{"formula": "CsKMgCl₄", "sg": "P2₁/m", "xc": "r²SCAN+rVV10", "mh* (∥ b) [m₀]": 0.83, "hole effective mass mh* at 4° from [100] [m₀]": 13}
{"formula": "Na₃PdGa₃O₈", "sg": "R3̄m", "xc": "r²SCAN", "electric field gradient Vzz at Na [×10²¹ V/m²]": -1.10, "EFG asymmetry parameter η at the Na site": 0.42, "absolute value of the nuclear quadrupole coupling constant of sodium [MHz]": 2.78, "highest NQR transition frequency for Na [MHz]": 1.43, "electric field gradient Vzz at Ga [×10²¹ V/m²]": 2.94, "EFG asymmetry parameter η at the Ga site": 0.12}